Computed values

Calculations on Sc4P3S (space group I4/mmm) with r2SCAN yield a volume of 18 Å³ per atom. Calculations on CuGeInS4 (space group I-4, #82) with r²SCAN+rVV10 yield a static dielectric constant of 9. With an optimally tuned hybrid with spin-orbit coupling, we obtain for CsLiTe2Zn (space group I-4m2, #119) a computed band gap of 2.8 eV. Calculations on BeCd3Se4 (space group I-42m, #121) with r2SCAN yield a hydrostatic piezoelectric coefficient of 0.0 pC/N, a largest piezoelectric shear coefficient of 5.28 pC/N and a largest coupling of a shear thickness vibration of 0.9 %.